DFT results

## PbFCl-type BaFI, (100) slab, 9.2 Å film
HSE06 results
CBM depth below vacuum: 1.30 eV

## YSiO (R-3m), neutral O-site vacancy, 24-atom cell, from the pure elements
MACE-MPA-0+D3(BJ) (machine-learned potential) results
formation enthalpy: 6.14 eV

## Mg5SSe4 (Immm), (010) slab, 10.8 Å film
rVV10 results
calculated minimum direct band gap: 2.191 eV

## CoTeMoO6, neutral Mo-site vacancy in a sheet, 36-atom cell
r2SCAN results
remark: not the ground state; doubtful
CBM depth below vacuum: 4.88 eV

## Co6Ga5Ge (Cmmm), (010) slab, 18.1 Å film
PET-OMat-S (machine-learned potential) results
surface energy: 1.14 J m⁻²

## Ru2NiAgAl6 (Amm2), neutral Ni-on-Ru antisite (next to 9 Al, 1 Ni and 4 Ru), 30-atom cell
r2SCAN results
average nearest-neighbor outward relaxation at the defect site: -0.011 Å
largest host-atom relaxation distance: 0.090 Å

## Nb2V5Mo5 (C2/m), neutral Mo-on-Nb antisite defect, 36-atom cell, from the pure elements
r2SCAN+SOC results
remark: doubtful: it includes the strain energy of another functional's geometry
formation enthalpy: -0.24 eV

## Hf3Te2 (I4/mmm), Au atom occupying a Hf lattice site (13-fold site), 1 in 15
HSE12s results
density of states within about 0.4 eV of the Fermi energy: 0.398 states/eV per atom